At the LAK on r2SCAN geometries level, an In atom (bonded to 5 O; 3.18 Å from the defect) at an O vacancy holding two H (charge +2; as one H on metal and a hydroxyl; the missing O was bonded to 3 In and 1 Ga; nearest metals In at 2.1 Å, In at 2.2 Å, Ga at 2.3 Å, In at 2.4 Å and Ga at 3.4 Å) in InGaZnO4 with an amorphous structure (remark: such values missed their lab check, which had only other elements; a learned potential made the glass) shows an indium-115 quadrupolar coupling C_Q of 188 MHz.